Computed values

formula  space group  functional  remark  result
BaMgTeSe  Pm  r2SCAN+D4  -  hole effective mass mh* harmonically averaged over directions 0.395 m0; highest phonon frequency at q = 0 for the cell used in the calculation 246.3 cm-1
Li2SiO3  Cc  r2SCAN+D3(BJ)-ATM  doubtful  hole effective mass mh* harmonically averaged over directions 7.093 m0
CsKCdO2  C2/m  N12  -  hole effective mass mh* harmonically averaged over directions 2.988 m0
AgGaSTe  I212121  r2SCAN+D3(BJ)-ATM  doubtful  hole effective mass mh* harmonically averaged over directions 0.559 m0